Task: estimate the LAK on r2SCAN geometries result for an O atom (bonded to 2 Ga and 1 Zn; 3.36 Å from the defect) at interstitial H (charge -1; as H on metal; nearest metals Zn at 1.7 Å, Zn at 1.7 Å, Ga at 2.5 Å, Zn at 3.0 Å and Ga at 3.2 Å) in amorphous mixed oxide of indium, gallium and zinc in the atomic proportions 1:1:2 (remark: such values missed their lab check; a learned potential made the glass; usually not the lowest form at this charge).
Answer: C_Q(¹⁷O) -4.48 MHz

Q: What does r2SCAN ΔSCF give for an In atom (neighbours O at 2.04, 2.14, 2.28, 2.41 and 2.58 Å; H at 1.78 Å; nearest metal In at 3.14 Å; 1.78 Å from the defect) at an O vacancy holding one H (charge -1; as H on metal; the missing O was bonded to 2 In and 1 Zn; nearest metals Zn at 1.4 Å, Ga at 1.5 Å, In at 2.4 Å, Zn at 2.9 Å and Zn at 3.5 Å) in amorphous InGaZnO4 generated with a cooling rate of 3 K/ps (remark: not checked against measurements; a learned potential made the glass; metals trap two of the electrons, and in HSE06 such forms are almost never as stable as charge +1; without the cell's charged background, about 0.2 eV higher per unit of positive charge)?
A: The XPS chemical shift ΔEb of the In 3d level relative to its mean in the defect-free film is 0.22 eV.

Task: estimate the detailed balance with unit sticking on optB88-vdW//rev-vdW-DF2 result for a cyclo[CH2CH2CH2CH2CH2CH2] adsorbate on C54-structured TiSi2(111) with Si termination (remark: the same calculation in rev-vdW-DF2 missed its lab check on binding energies).
Answer: log10 of the desorption rate constant in s⁻¹ at 200 °C 9.9, log10 of the desorption rate constant in s⁻¹ at 300 °C 10.7 and log10 of the desorption rate constant in s⁻¹ at 400 °C 11.3

Task: estimate the PBEsol on HSE06 geometries result for the Co_Hf defect in monoclinic HfO2 [P21/c] (charge +1, spin 1, about C1 symmetry, nucleus: O with 1 Co at 1.89 Å and 3 Hf at 2.18 to 2.30 Å, 1.89 Å from the atom with the most spin) (remark: a lower, rearranged state exists; the ground state is unsure; another electronic state than HSE06's).
Answer: a_iso(¹⁷O) -0.57 MHz, b(¹⁷O) in A∥ = a + 2b 3.52 MHz, CQ(¹⁷O) -5.22 MHz and local spin population from Voronoi analysis 0.036 electrons

Q: What does ωB97M-V//r2SCAN+rVV10 give for the reaction OMe* + BuSH → SBu* + MeOH (BuSH = butanethiol) on α-cristobalite SiO2(101) with a surface OCH3 density of 4.9 nm⁻² (1.63 nm² cell) (remark: r2SCAN+rVV10 missed its lab check on barriers)?
A: The reaction barrier from the adsorbed state is 1.93 eV and the apparent activation energy relative to the separated reactants is 1.39 eV.

Task: estimate the r²SCAN result for interstitial H near the a-Hf0.5Zr0.5O2/a-SiO2 interface (1.3 Å into the amorphous SiO2 from interface 1, bonded to 1 O at charge +1, bonded to 1 Si at charge -1, Fermi level at the VBM of amorphous Hf0.5Zr0.5O2, against H2 molecules) (remark: one site in one model; the H stays a proton, with its electrons on the stack's own atoms; not checked against measurements).
Answer: E_f (q = 0) 1.91 eV

Task: estimate the PBEsol on HSE06 geometries result for interstitial C next to interstitial F in 4H-SiC [P63mc] (4H polytype, charge -2, spin 1/2, about Cs symmetry, nucleus: F with 4 Si at 1.91 to 2.05 Å, part of the defect, 2.39 Å from the atom with the most spin).
Answer: local spin population from Voronoi analysis 0.004 electrons

Q: What does B2GP-PLYP-D3(BJ)//ωB97X-D3(BJ) give for the capture of a free electron by vapor-phase Pd(CO)4 with dissociation to Pd(CO)3⁻ + CO (remark: not checked against measurements)?
A: The thermodynamic energy threshold E_thr at 0 K is -0.32 eV.

Q: What does r2SCAN with semicore states give for an O atom (bonded to 3 In and 1 Zn at 1.94 to 2.31 Å) in amorphous mixed oxide of indium, gallium and zinc in the atomic proportions 5:1:3 (defect-free, quenched sample 1) (remark: such values missed their lab check; a learned potential made the glass)?
A: The C_Q(¹⁷O) is 2.88 MHz.

Q: What does PBEsol give for a free-standing 0.96 nm diameter [100] nanowire of CoAl [Pm-3m] (18 atoms per repeat, as Al9Co9)?
A: The highest atom-resolved magnetic moment is 1.29 μB, the algebraically smallest magnetic moment on any atom (largest moment defined as positive) is -0.06 μB and the sum of local magnetic moments per 18-atom cell is 2.78 μB.

Q: What does r2SCAN+rVV10//rev-vdW-DF2 give for an orthorhombic ZrSi2(110) slab [Cmcm] (outer planes as cut: Si/Zr/Zr/Si at depths of 0.0/0.5/1.3/1.8 Å, axes: 3.7 × 14.8 × 3.7 Å) (remark: not checked against measurements)?
A: The electron work function is 4.31 eV.
Experimentally, ZrSi2 (Cmcm) has a work function of 3.8 eV (298 K).

Task: estimate the r2SCAN+rVV10//rev-vdW-DF2 result for the reaction 10/13 Al3Ta(s) + Ta(CH3)3Cl2(g) → 0.4103 Al4C3(s) + 23/13 TaC(s) + 1/3 [AlCl3]2(g) + 9/2 H2(g) (remark: this method missed its lab check, putting depositions too far uphill).
Answer: ΔE_rxn (electronic) -1.92 eV, reaction free energy at 200 °C with each gas at 1 bar -4.50 eV, reaction free energy at 300 °C with each gas at 1 bar -4.87 eV and reaction free energy at 400 °C with each gas at 1 bar -5.25 eV

Task: estimate the transition-state theory on RPBE with r2SCAN+rVV10's prefactor result for a single Ru adatom on one layer of pseudomorphic Pt on Ru(0001) (remark: not checked against measurements; the added element's arrangement is assumed; only a scale, as the barrier is under 3 kT).
Answer: single-path hopping rate in the most favorable direction at 250 °C 9.6e+10 s⁻¹ and single-path hopping rate in the most favorable direction at 400 °C 1.9e+11 s⁻¹

Q: What does PBEsol give for polar orthorhombic (Pca21) ZrO2 with Al on 6.25% of the cation sites, Y on 6.25% of the cation sites and compensating vacancies on 3.12% of the O sites (stress-free, one quasi-random Zr28Al2Y2O62 cell, single domain, axis 1 the long one and 3 along the polarization as counted from fluorite) (remark: not checked against measurements; a more distorted form of the stress-free polar phase is lower)?
A: The elastic stiffness coefficient c11 (Voigt notation) is 295 GPa, the elastic stiffness coefficient c22 (Voigt notation) is 349 GPa, the elastic stiffness coefficient c33 (Voigt notation) is 330 GPa, the elastic stiffness coefficient c23 (Voigt notation) is 120 GPa, the elastic stiffness coefficient c13 (Voigt notation) is 99 GPa and the elastic stiffness coefficient c12 (Voigt notation) is 129 GPa.

Task: estimate the RPBE ΔSCF on r2SCAN+rVV10 geometries result for an F atom (in F3Si; bonded to Si, and to W of the surface; one of 2 alike) of reacted SiF4 (split into F3Si (on W) and F (on W)) on bare W(110) (coverage 0.88 per nm²) (remark: not checked against measurements; other products may be lower).
Answer: ΔBE(F 1s) vs. F bonded to Si in SiF4(g) (adsorbate-free surface work function Φ added) -3.95 eV

Q: What does LAK give for orthorhombic HfCoAs [Pnma] (r2SCAN structure, axes b < a < c) (remark: its Fermi surface is small, so slight doping could change this greatly)?
A: The ⟨vF⟩ is 2.55 ×10⁵ m/s.

Q: What does HSE06 give for the H_i defect in theta-Al2O3 [C2/m] (charge 0, spin 1/2, about Cs symmetry, nucleus: O with 3 Al at 1.77 to 1.87 Å, 2.21 Å from the atom with the most spin, mean of 2 alike) (remark: this charge is never the stable one)?
A: The ¹⁷O HFC principal value Aii (lowest in magnitude) is -31.2 MHz, the principal component of A(¹⁷O) with the second-largest magnitude is -31.3 MHz, the ¹⁷O A-tensor eigenvalue of largest magnitude is -53.2 MHz and the A_iso^core(¹⁷O) is 5.21 MHz.

Task: estimate the LAK on r2SCAN geometries result for a Ga atom (bonded to 4 O; 2.86 Å from the defect) at an O vacancy holding one H (charge +1; as H on metal; the missing O was bonded to 1 In, 1 Ga and 2 Zn; nearest metals Zn at 1.9 Å, Zn at 2.0 Å, Ga at 2.9 Å, Ga at 3.0 Å and In at 3.7 Å) in amorphous mixed oxide of indium, gallium and zinc in the atomic proportions 4:2:3 (remark: such values missed their lab check; a learned potential made the glass; includes a lasting rearrangement of the glass).
Answer: ⁷¹Ga quadrupole coupling constant (C_Q) 20.8 MHz

Q: What does scalar-relativistic r2SCAN give for an isolated pair of neutral C and Sr atoms (lowest electronic state found, the interaction energy over the bare nuclei's repulsion) (remark: not checked against measurements)?
A: The screening function at an interatomic distance of 0.9 Å is 0.0186, the screening function at an interatomic distance of 1 Å is 0.0124, the screening function at an interatomic distance of 1.1 Å is 0.00815, the screening function at an interatomic distance of 1.2 Å is 0.00533, the screening function at an interatomic distance of 1.3 Å is 0.00344 and the screening function at an interatomic distance of 1.4 Å is 0.00214.

Task: estimate the optB88-vdW//rev-vdW-DF2 result for surface decomposition of NH2* to NH* + H* on the Si termination of tetragonal-phase WSi2(112) (remark: the same calculation in rev-vdW-DF2 missed its lab check; the surface itself rearranges).
Answer: activation energy (Ea) relative to the adsorbed reactant state 1.76 eV

Task: estimate the ωB97M-V//ωB97X-D3(BJ) result for gaseous Hf(NCO) (name: (isocyanato)hafnium) (remark: spin-contaminated).
Answer: cation relaxation energy (E_relaxed − E_neutral geometry) -0.27 eV

Task: estimate the ωB97M-V//ωB97X-D3(BJ) result for gaseous SeCl4 (name: selenium tetrachloride).
Answer: proportion of Cl 3p character in the extra electron's orbital in the optimised anion structure 55 %, proportion of Se 4p character in the extra electron's orbital in the optimised anion structure 38 %, proportion of Se 4s character in the extra electron's orbital in the optimised anion structure 5 % and r.m.s. radius of the attached electron's orbital in the geometry-optimised anion 2.2 Å

Q: What does optB88-vdW//rev-vdW-DF2 give for the reaction Rh(CH2CHCH2)3* + H* → Rh(CH2CHCH2)2* + CH3CHCH2* on Rh(111) precovered with 5.1 H per nm² (1.57 nm² cell) (remark: the same calculation in rev-vdW-DF2 missed its lab check on clean surfaces' barriers; a lower path, on which other bonds change too, may exist; only an estimate, as no saddle converged)?
A: The activation energy relative to the separately adsorbed reactants is 0.50 eV.

Task: estimate the DD-r2SCAN result for Va_O-H_i in A-type La2O3 (in its lowest form at each charge) (remark: the spin is unsure; the supercell may bias an open shell's anisotropy; not checked against measurements).
Answer: dΔE_f/dε for (001) in-plane biaxial strain (positive in tension), q = -2, εF = 0 at the VBM -121 meV/% and strain derivative of the defect formation energy under uniaxial tension along [100], charge state -2, Fermi level at the VBM -23 meV/%